Co-Al-Fe compound Co₂AlFe (No. 123) | EAM (force field) | E_mix (ref. CoFe and CoAl, both Pm-3m) -84.72 meV atom⁻¹